Calculated properties

* LiMgPtP [F-43m]: PET-MAD-S 1.6 (machine-learned potential) Voigt–Reuss–Hill shear modulus 5.72 GPa, E_Hill 16.81 GPa, elastic stiffness constant C11 94.85 GPa, elastic stiffness constant C12 90.34 GPa, elastic stiffness constant C44 10.47 GPa, ν (Hill average) 0.469
* Sn3Ge2Pb [I-4m2]: rev-vdW-DF2 ΔEf 0.11 eV per atom